First-principles data

Within HISS, a tin-for-silicon substitution neighboring a sulfur-for-oxygen substitution in alpha-quartz SiO2 (net spin 0 μB at charge +2 and 1 μB at charge +1, in a metastable form at charge +1) (remark: it has rearranged away from the named sites; one charge is never the lowest (negative U); this method missed its lab check) is found to have a trap level E_t − E_v (+1/+2) of 2.76 eV and a trap depth E_c − E_t (+1/+2) of 6.21 eV.

Within HISS, La on Hf's site in HfZrO4 (Pc) (net spin 1 μB at charge 0 and 0 μB at charge -1) (remark: the same atoms are lower as another defect; this method missed its lab check) is found to have a trap level E_t − E_v (−1/0) of 1.17 eV and a trap depth E_c − E_t (−1/0) of 5.33 eV.

Within DD-RSH-CAM, a fluorine-for-arsenic substitution in luzonite Ga0.75Al0.25As (P-43m, cubic) (an ordered alloy) is found to have a trap level E_t − E_v (0/+2) of 0.67 eV, a trap depth E_c − E_t (0/+2) of 1.22 eV, a trap level E_t − E_v (−2/0) of 1.49 eV and a trap depth E_c − E_t (−2/0) of 0.40 eV.

A tungsten-for-gallium substitution in ordered Ga0.5Al0.5Sb (P-4m2, tetragonal) (an ordered alloy) was studied in DD-RSH-CAM (remark: spin-orbit coupling matters here, and is left out; less sure for a partly filled d or f shell), where its trap level E_t − E_v (0/+1) equals 0.59 eV, its trap depth E_c − E_t (0/+1) equals 0.57 eV, its trap level E_t − E_v (−1/0) equals 1.02 eV and its trap depth E_c − E_t (−1/0) equals 0.14 eV.

Within DFT-HSE06, interstitial Fe in CuAu-ordered GaAlAs2 (P-4m2) (an ordered alloy) (remark: a lower state may be missing; less sure for a partly filled d or f shell; this method missed its lab check) is found to have a trap level E_t − E_v (0/+1) of 1.64 eV and a trap depth E_c − E_t (0/+1) of 0.20 eV.

Within HISS, the hydrogen interstitial neighboring arsenic on a lattice site in C (Fd-3m, cubic) (net spin 1 μB at charge +1 and 0 μB at charge 0, in a metastable form at charge +1) (remark: the pair isn't bound at some charges; this method missed its lab check) is found to have a trap level E_t − E_v (0/+1) of 2.42 eV and a trap depth E_c − E_t (0/+1) of 3.60 eV.

Within HISS, a silver-for-gallium substitution in zincblende GaP (net spin 3 μB at charge +1 and 2 μB at charge 0) (remark: the spin is unsure; this method missed its lab check) is found to have a trap level E_t − E_v (0/+1) of 0.12 eV and a trap depth E_c − E_t (0/+1) of 2.42 eV.

A missing oxygen atom neighboring a scandium-for-hafnium substitution in monoclinic HfO2 (P21/c, monoclinic) (on the O site with 3 Hf neighbours at a mean 2.08 Å, net spin 1 μB at charge +2 and 0 μB at charge +1) was studied in DD-r2SCAN (remark: the host itself traps this carrier about as well), where its trap level E_t − E_v (+1/+2) equals 0.72 eV and its trap depth E_c − E_t (+1/+2) equals 5.86 eV.

Within PBEsol on r2SCAN geometries, an W atom dissolved interstitially in amorphous Si2N2O (mean over cells' lowest sites) (remark: not checked against measurements; a learned potential made the glass; the guest binds to a flaw of the glass in some cells; this method may prefer other sites) is found to have a trap level E_t − E_v (+1/+2) of 0.66 eV and a trap level E_t − E_v (0/+1) of 1.23 eV.

Within r2SCAN with HSE06 band edges, interstitial Mn in ZrSiO4 (I41/amd) (remark: a lower state may be missing; less sure for a partly filled d or f shell; the host's gap may be too narrow) is found to have a trap level E_t − E_v (+1/+2) of 3.96 eV, a trap depth E_c − E_t (+1/+2) of 2.49 eV, a trap level E_t − E_v (0/+1) of 5.14 eV and a trap depth E_c − E_t (0/+1) of 1.31 eV.

Within DFT-r2SCAN, the chromium interstitial neighboring gold on a lattice site in diamond cubic Si (in its lowest form at each charge) (remark: the spin is unsure) is found to have a trap level E_t − E_v (0/+1) of 0.13 eV, a pressure coefficient of ε(+1/0) − E_V of -5 meV/GPa and a pressure coefficient of the (+1/0) transition level relative to the conduction band, as depth below the CBM of -13 meV/GPa.

Within G₀W₀@r2SCAN + r2SCAN+rVV10 relaxation energies, a bromine-for-antimony substitution in ordered AlSb0.5As0.5 (P-4m2, tetragonal) (an ordered alloy) (remark: spin-orbit coupling matters here, and is left out; not converged with the cell's size; not checked against measurements) is found to have a trap level E_t − E_v (0/+2) of 0.86 eV.

Within DFT-HSE06, a molybdenum-for-carbon substitution in Si2CN4 (Aea2, orthorhombic) (remark: less sure for a partly filled d or f shell; the host's gap may be too narrow) is found to have a trap level E_t − E_v (+1/+2) of 1.45 eV, a trap depth E_c − E_t (+1/+2) of 4.34 eV, a trap level E_t − E_v (0/+1) of 2.64 eV, a trap depth E_c − E_t (0/+1) of 3.14 eV, a trap level E_t − E_v (−1/0) of 3.09 eV and a trap depth E_c − E_t (−1/0) of 2.69 eV.

an Ir atom dissolved interstitially in amorphous Si2N2O (mean over cells' lowest sites) was studied in DD-PBE0 on r2SCAN geometries (remark: not checked against measurements; a learned potential made the glass; the guest binds to a flaw of the glass in some cells), where its trap level E_t − E_v (+2/+3) equals 0.42 eV, its trap level E_t − E_v (+1/+2) equals 1.16 eV, its trap level E_t − E_v (0/+1) equals 1.55 eV and its trap level E_t − E_v (−1/0) equals 2.87 eV.

Interstitial Ti in Al8SbAs7 (F-43m) (an ordered alloy) was studied in DFT-HSE06 (remark: a lower state may be missing; less sure for a partly filled d or f shell; this method missed its lab check), where its trap level E_t − E_v (+1/+2) equals 0.59 eV and its trap depth E_c − E_t (+1/+2) equals 1.07 eV.

Within DD-r2SCAN, a missing aluminum atom neighboring a magnesium-for-aluminum substitution in wurtzite AlN (P63mc, hexagonal) (net spin 2 μB at charge -2 and 1 μB at charge -3) (remark: the pair isn't bound at some charges) is found to have a trap level E_t − E_v (−3/−2) of 3.45 eV and a trap depth E_c − E_t (−3/−2) of 3.19 eV.

Ni on Bi's site in rhombohedral Bi2Te3 (R-3m) was studied in G₀W₀@r2SCAN + r2SCAN+rVV10 relaxation energies (remark: spin-orbit coupling matters here, and is left out; less sure for a partly filled d or f shell; a charge may not be stable; not converged with the cell's size; not checked against measurements), where its trap level E_t − E_v (0/+1) equals 0.18 eV.

Within DD-RSH-CAM, Sc on Mo's site in 2H-MoSe2 (P63/mmc) (remark: less sure for a partly filled d or f shell; this method missed its lab check) is found to have a trap level E_t − E_v (−1/0) of 0.30 eV, a trap depth E_c − E_t (−1/0) of 1.09 eV, a trap level E_t − E_v (−2/−1) of 0.79 eV and a trap depth E_c − E_t (−2/−1) of 0.59 eV.

Within DD-r2SCAN, the hydrogen interstitial neighboring a beryllium-for-gallium substitution in monoclinic Ga2O3 (in its lowest form at each charge) (remark: not checked against measurements) is found to have a trap level E_t − E_v (0/+1) of 1.27 eV, a pressure coefficient of ε(+1/0) − E_V of -14 meV/GPa and a pressure coefficient of the (+1/0) transition level relative to the conduction band, as depth below the CBM of 59 meV/GPa.

The cobalt interstitial in B-Ta2O5 was studied in DFT-HSE06 (remark: a lower state may be missing; less sure for a partly filled d or f shell; a charge may not be stable; an unsure finite-size correction; the carriers may be the host's own; the host's gap is unsure; this method missed its lab check), where its trap level E_t − E_v (+4/+5) equals 0.06 eV and its trap depth E_c − E_t (+4/+5) equals 4.69 eV.

Within DFT-HSE06, interstitial Mn in ScAl7N8 (Cm) (an ordered alloy) (remark: a lower state may be missing; less sure for a partly filled d or f shell; the host's gap may be too narrow; this method missed its lab check) is found to have a trap level E_t − E_v (+3/+4) of 0.42 eV, a trap depth E_c − E_t (+3/+4) of 4.93 eV, a trap level E_t − E_v (+2/+3) of 1.32 eV, a trap depth E_c − E_t (+2/+3) of 4.02 eV, a trap level E_t − E_v (+1/+2) of 3.06 eV and a trap depth E_c − E_t (+1/+2) of 2.29 eV.

A missing silicon atom neighboring a phosphorus-for-silicon substitution in 4H-SiC (on the hexagonal site of Si and the quasi-cubic site of Si, net spin 3 μB at charge 0 and 2 μB at charge -1, in a metastable form at charge -1) was studied in DFT-HSE06 (remark: the spin is unsure), where its trap level E_t − E_v (−1/0) equals 1.82 eV and its trap depth E_c − E_t (−1/0) equals 1.32 eV.

Within G₀W₀@r2SCAN + r2SCAN+rVV10 relaxation energies, a barium-for-germanium substitution in cristobalite-like GeSe2 (I-42d, tetragonal) (remark: a charge may not be stable; not converged with the cell's size; not checked against measurements) is found to have a trap level E_t − E_v (0/+1) of 0.79 eV.

Within DFT-r2SCAN, F on O's site next to Ti on Zr's site in monoclinic ZrO2 (P21/c) (in its lowest form at each charge) (remark: not checked against measurements) is found to have a trap level E_t − E_v (−1/0) of 3.98 eV, a pressure coefficient of ε(0/-1) − E_V of 27 meV/GPa and a pressure coefficient of the (0/-1) transition level relative to the conduction band, as depth below the CBM of -26 meV/GPa.